Simulation summary

[DFT-HSE06] RuCu8Al3 in P3m1, neutral Ru-on-Cu antisite (site 1 of 8), 36-atom cell, from the pure elements (remark: doubtful: it includes the strain energy of another functional's geometry): formation enthalpy = 0.2 eV
[DFT-PBEsol] Al₇Ta in Fm3̄m, neutral Al antisite on the Ta site, supercell of 64 atoms: electronic density of states near the Fermi level (within about 0.4 eV) = 0.558 states/eV per atom
[DFT-HSE06] alpha-Sn in Fd3̄m, Pb substitutional, 1/32 substitution: substitutional energy = 0.3 eV
[HISS] Sn2ZrF8 in C2/m, sheet, 1 layer: electron effective mass = 1.22 m_0
[PET-OMat-S (machine-learned potential)] Ge₂Mn₂Zr (100) in I4/mmm, 7.5 Å thin film: surface energy σ = 1.8 J/m²
[DFT-PBEsol] Cu₆NiZn in P4/mmm, neutral vacant Zn site, supercell of 32 atoms: electronic density of states near the Fermi level (within about 0.4 eV) = 0.396 states/eV per atom
[DFT-r2SCAN] rock-salt SnSe in Fm-3m, P substituting for Sn, 1 in 16: unit cell dimension a = 6.052 Å, mean dopant–neighbour distance over the 6 closest atoms = 2.976 Å, relative variation of the volume per atom = 1.450 %
[DFT-PBEsol] GaNi₂Ti₂ (101) in P4/mbm, 9.6 Å thin film: E_vac − EF = 3.7 eV
[MGGAC] GeSiSn₂ in P6₃mc: electronic density of states near the Fermi level (within about 0.4 eV) = 0.122 states/eV per atom
[DFT-r2SCAN] Al₄Ir₂NiRu (110) in P4mm, 6.3 Å thin film: average nearest-neighbor distance = 2.513 Å, vertical distance between the film's topmost and bottommost nuclei = 4.426 Å, minimum interatomic distance = 2.390 Å
[HSEsol] Cu₃Ga₄La in P4/mmm, neutral vacant Cu site (5-fold site), supercell of 32 atoms: electronic density of states near the Fermi level (within about 0.4 eV) = 0.362 states/eV per atom
[HISS] BaSr3S4 in P4/mmm, (110) surface, 15.2 Å film: calculated band gap = 3.7 eV
[DFT-r2SCAN] Ga7AlAs7Sb in R3m, neutral Sb-on-Ga antisite (site 3 of 7), 48-atom cell (remark: doubtful): total spin moment per cell = 0.148 μ_B, highest spin magnetic moment among all atomic sites = 0.021 μ_B
[DFT-PBEsol] Cs₃O₂S₂V (100) in Imm2, 13.0 Å thin film (remark: doubtful: the cells may differ in a second way, such as a distortion that only some of them made, so their differences needn't come from the stated change): surface energy σ = 0.0 J/m²
[DFT-HSE06] Al₅As₃Ga₃P₅ in Cm, Si atom occupying an Al lattice site (site 2 of 5), 20% Si doping: calculated E_gap (HOMO-LUMO) = 0.000 eV
[DFT-PBEsol] Pb₄SSeTe₂ (010) in Cm, 8.8 Å thin film: surface energy σ = 0.3 J/m²